{"formula": "NbWReS6", "case": "sheet, +1.2% biaxial strain in its plane", "xc": "LDA", "ionization potential (IP) [eV]": 5.64}
{"formula": "ordered Sn0.75Si0.25O2", "sg": "C2/m", "case": "under biaxial strain of +1% in the (001) plane", "xc": "rigid-ion Morse (force field)", "average volume per atom [Å³/atom]": 11.1}
{"formula": "fcc Pt", "xc": "PBE", "bulk elastic modulus [GPa]": 252, "experiment": "bulk modulus = 276 GPa (fcc, 298 K, annealed)"}
{"formula": "Be3MgO4", "sg": "Pm", "xc": "PBEsol", "bulk elastic modulus [GPa]": 182}
{"formula": "MgCdPI", "sg": "P3m1", "case": "under biaxial strain of -1% in the (0001) plane", "xc": "PBE+D3(BJ)", "lowest Γ-point phonon frequency excluding acoustic modes (imaginary reported as negative) [cm-1]": 31.90}
{"formula": "RbNbS3", "sg": "Amm2", "xc": "r2SCAN", "remark": "doubtful: the gap is so narrow that the bands may be inverted", "effective mass of electrons [mₑ]": 0.35}
{"formula": "TaOTe", "sg": "Cmmm", "xc": "r2SCAN", "average volume per atom [Å³/atom]": 18.6}
{"formula": "InScAl2N4", "sg": "Pm", "xc": "mBJ", "remark": "doubtful", "mh* (harmonic average over directions) [mₑ]": 2.916}
{"formula": "Al2AsSb", "sg": "P-4m2", "xc": "PBEsol", "effective mass of electrons [mₑ]": 0.13}
{"formula": "ordered ZrSe1.5S0.5", "case": "atomically thin sheet, strained +1.5% along both in-plane axes", "xc": "MS2", "remark": "doubtful", "ionization potential (IP) [eV]": 6.17}
{"formula": "ordered Ge1.5Si1.5N4", "sg": "P-6", "xc": "AM05", "effective mass of electrons [mₑ]": 0.37}
{"formula": "ordered In0.5Ga0.5Se", "sg": "P-6m2", "case": "under biaxial strain of -1.6% in the (0001) plane", "xc": "r2SCAN+D3(BJ)", "mh* (harmonic average over directions) [mₑ]": 0.349, "E_strain [meV atom⁻¹]": 4.823, "avg. in-plane stress (+ = tension) [GPa]": -1.765}
{"formula": "Hf3V2N5", "sg": "Immm", "xc": "r2SCAN", "E_form [eV per atom]": -1.74}
{"formula": "β-NaFeO2-type ZnGeN2", "case": "sheared by +4.5% between the [001] and [010] axes", "xc": "PBE+D3(BJ)", "mh* (harmonic average over directions) [mₑ]": 0.442, "E_strain [meV atom⁻¹]": 6.046, "τ [GPa]": 3.685}
{"formula": "RuPtGeSi", "sg": "P21", "xc": "PET-OMat-S (machine-learned potential)", "remark": "without LO-TO splitting", "maximum zone-center phonon frequency (no LO-TO splitting) [cm-1]": 296}
{"formula": "InS", "case": "atomically thin sheet, uniaxially strained by -1.2% along a shortest lattice vector", "xc": "AM05", "ionization potential (IP) [eV]": 6.34}
{"formula": "Ta3VC4", "sg": "C2/m", "case": "atomic ordering with C2/m symmetry", "xc": "LAK", "calculated band-gap energy [eV]": 0.00}
{"formula": "InAlO3", "sg": "R3c", "case": "under biaxial strain of +0.5% in the (11-20) plane", "xc": "LDA", "calculated direct band gap [eV]": 2.363}
{"formula": "TiCoZn2", "sg": "Fm-3m", "xc": "MACE-MPA-0 (machine-learned potential)", "lowest Γ-point phonon frequency excluding acoustic modes (imaginary reported as negative) [cm-1]": 104.2}
{"formula": "CrPtAs", "sg": "P-62m", "case": "with the lattice vectors of CrNiAs", "xc": "PBE", "N(E) within ~0.2 eV of EF [states/eV per atom]": 0.432, "spin polarization near the Fermi level [%]": 55.03, "max. atomic spin moment ms [Bohr magnetons]": 2.720}
{"formula": "InAlN2", "sg": "I-42d", "xc": "PBEsol", "remark": "doubtful: it includes the strain energy of another functional's geometry", "energy relative to the R3m phase [meV atom⁻¹]": -92.71}
{"formula": "W3CoGe2Si6", "sg": "C2/m", "xc": "PBE", "average volume per atom [Å³/atom]": 13.7}
{"formula": "ordered Ge0.5Si2.5N4", "sg": "I-4", "case": "under biaxial strain of -3% in the (001) plane", "xc": "GFN1-xTB (tight binding)", "remark": "doubtful", "effective mass of electrons [mₑ]": 1.09}
{"formula": "CuTlAl", "sg": "Fmmm", "xc": "r2SCAN+rVV10", "calculated band-gap energy [eV]": 0.00}
{"formula": "BiSbTe", "sg": "P3m1", "case": "uniaxially strained by +4.5% along [1-100]", "xc": "PBEsol", "average volume per atom [Å³/atom]": 32.6}
{"formula": "Ba2ZrTiO6", "sg": "Fm-3m", "xc": "PBEsol", "remark": "doubtful", "mh* (harmonic average over directions) [mₑ]": 1.194}
{"formula": "fluorite-type CoSi2", "sg": "Fm-3m", "case": "+1% uniaxial strain along [111]", "xc": "PBE", "lowest Γ-point phonon frequency excluding acoustic modes (imaginary reported as negative) [cm-1]": 317.5}
{"formula": "S", "sg": "P3_121", "xc": "PBEsol", "remark": "without LO-TO splitting", "maximum zone-center phonon frequency (no LO-TO splitting) [cm-1]": 472, "experiment": "S (orthorhombic (rhombic), Fddd): highest zone-centre phonon = 473 cm⁻¹ (polycrystal, 300 K, Raman-active Ag internal mode, Raman scattering)"}
{"formula": "BiCuSeO", "sg": "P4/nmm", "case": "-2% biaxial strain in the (110) plane", "xc": "LDA", "remark": "doubtful: the gap is so narrow that the bands may be inverted", "effective mass of electrons [mₑ]": 0.14}
{"formula": "Co4Ag", "sg": "C2", "xc": "PBEsol", "a [angstrom]": 8.462, "b lattice parameter [angstrom]": 4.382, "unit-cell parameter c [angstrom]": 6.671, "ρ_calc [g/cm3]": 9.694, "⟨dNN⟩ [angstrom]": 2.394, "β (conventional cell) [degrees]": 107.9}
{"formula": "Ti3VC2N2", "sg": "R-3m", "xc": "GFN1-xTB (tight binding)", "lowest Γ-point phonon frequency excluding acoustic modes (imaginary reported as negative) [cm-1]": 117.5}
{"formula": "MnC2O6", "sg": "P2_1/c", "case": "under biaxial strain of -2.4% in the (001) plane", "xc": "r2SCAN+D3(BJ)", "max. atomic spin moment ms [Bohr magnetons]": 2.998, "E_strain [meV atom⁻¹]": 1.378, "avg. in-plane stress (+ = tension) [GPa]": -0.491}